First-principles data

* PbCaSb4O12 in P-31m, no. 162: HSE06@PBE computed energy band gap 3.73 eV
* CuSn5O6 in Cm, no. 8, at p = 10 GPa: r2SCAN+rVV10 computed energy band gap 0.00 eV
* Cd3SeTe2 in P3m1, no. 156, +2% strain applied along the [0001] axis: TPSS computed energy band gap 0.40 eV
* B2 RuGa in Pm-3m: DFT-PBEsol computed energy band gap 0.00 eV
* InAlN2 in P3m1, no. 156, ε_biax = +2% in the (0001) plane: DFT (LDA) computed energy band gap 1.13 eV [measured: Al0.5In0.5N (alloy, wurtzite, P63mc): optical gap = 2.56 eV (film, sputtered on sapphire, degenerate n-type 10^20-10^21 cm-3, Burstein-Moss shifted)]
* CdSbInS4 in I-4, no. 82: HSE06@PBE computed energy band gap 1.37 eV
* HfMoO5 in C2/m: HSE06@PBE computed energy band gap 3.64 eV
* CoCuAl in P3m1, no. 156: SCAN computed energy band gap 0.00 eV